Ag₃SiTe₄ in I-42m was studied in PBEsol, where its DOS near EF (about ±0.4 eV) equals 0.471 states/eV per atom. Within r2SCAN+rVV10, an Y atom occupying a Ca lattice site in Ca₂Pd₃Ag in R-3m (25% Y substitution) is found to have a DOS near EF (about ±0.4 eV) of 0.396 states/eV per atom. Within HSEsol, Zr₃Co₂Ga₄ in P-6 is found to have a DOS near EF (about ±0.4 eV) of 0.360 states/eV per atom. Within r²SCAN, a neutral native Ca interstitial in CaLaAl₂Si₂ in P-3m1 (supercell size: 24 atoms) is found to have a DOS near EF (about ±0.4 eV) of 0.369 states/eV per atom. Within r²SCAN, a neutral vacancy on the I sublattice in Mo₃Se₃I in R-3 (supercell size: 28 atoms) is found to have a DOS near EF (about ±0.4 eV) of 0.471 states/eV per atom. Within r²SCAN, Ni substituting for Ru (next to 7 Al, 6 Ru and 1 Ta) in TaRu6Al5 in C2/m (1 in 18) is found to have a DOS near EF (about ±0.4 eV) of 0.551 states/eV per atom. A neutral vacancy on the Cr sublattice in HfMoCr₄ in F-43m (supercell size: 24 atoms) was studied in AM05, where its DOS near EF (about ±0.4 eV) equals 0.998 states/eV per atom. A Cd atom occupying a Si lattice site in CsCl-type RuSi (substitution level 1/16) was studied in HSE06, where its DOS near EF (about ±0.4 eV) equals 0.129 states/eV per atom. Neutral Si on the Ni site (next to 8 Ni and 4 Si) in Ni₅Ga₂Si in I4/mmm (supercell size: 32 atoms) was studied in HSE12s, where its DOS near EF (about ±0.4 eV) equals 0.367 states/eV per atom. A Fe atom occupying a Pt lattice site in PtAuAgZn in P4mm (substitution level 1/8) was studied in HSE06, where its DOS near EF (about ±0.4 eV) equals 0.246 states/eV per atom, its spin polarization near the Fermi level equals -6.48 %, its cell spin magnetic moment equals 3.539 μB and its maximum spin magnetic moment on a single atom equals 3.525 μB. HfTa₂NbC₄ in R3m was studied in PBEsol, where its DOS near EF (about ±0.4 eV) equals 0.302 states/eV per atom. Within r2SCAN+rVV10, SrGe₂P₂ in R-3m is found to have a DOS near EF (about ±0.4 eV) of 0.086 states/eV per atom. Ta5Nb3C8 in P4/mmm was studied in HISS, where its DOS near EF (about ±0.4 eV) equals 0.265 states/eV per atom. A Ge atom occupying an Al lattice site in YScPt₄Al₂ in P-6m2 (substitution level 1/8) was studied in HSE06, where its DOS near EF (about ±0.4 eV) equals 0.415 states/eV per atom. NbRh in P4/mmm was studied in optB86b-vdW, where its DOS near EF (about ±0.4 eV) equals 0.881 states/eV per atom. SrMg₂Rh₂ in P4/mbm was studied in LAK, where its DOS near EF (about ±0.4 eV) equals 0.472 states/eV per atom. Pt₃Cu₂Al₁₀ in C2/m was studied in HSE06 (remark: doubtful), where its DOS near EF (about ±0.4 eV) equals 0.312 states/eV per atom. Within PBEsol, an Ag atom occupying a Mg lattice site in CaMgIn in I4/mmm (substitution level 1/10) is found to have a DOS near EF (about ±0.4 eV) of 0.620 states/eV per atom. TiAgAl2 in P4/mmm was studied in PBEsol, where its DOS near EF (about ±0.4 eV) equals 0.518 states/eV per atom. A Sn atom occupying a Mg lattice site (next to 6 Mg and 8 Sc) in Mg₅Sc₆Al in Cmmm (substitution level 1/15) was studied in LDA, where its DOS near EF (about ±0.4 eV) equals 0.968 states/eV per atom. Within WC, Hg substituting for Al (8-fold site) in Rh2PdAl3 in P4/mmm (8.33% Hg) is found to have a DOS near EF (about ±0.4 eV) of 0.378 states/eV per atom. Within AM05, Ti3GaC in Cmmm is found to have a DOS near EF (about ±0.4 eV) of 0.684 states/eV per atom. Within r²SCAN, EuAg5 in P6/mmm is found to have a DOS near EF (about ±0.4 eV) of 1.079 states/eV per atom, a spin polarization near the Fermi level of 68.21 % and a maximum spin magnetic moment on a single atom of 6.970 μB. Within PBEsol, a neutral Ni vacancy in Hf2NiSi2 in C2/m (30-atom cell) (remark: doubtful: the average over energy may be far from the value at the Fermi level itself, and can even change the other way) is found to have a DOS near EF (about ±0.4 eV) of 0.492 states/eV per atom.